DFT results

compound  space group  case  theory  magnetic moment [μB/atom]
MnRu5Al10  I4mm  -  DFT (r2SCAN)  0.17
Fe<sub>3</sub>Ga<sub>2</sub> (10-11) surface  #166  10.1 Å film  DFT-PBEsol  1.28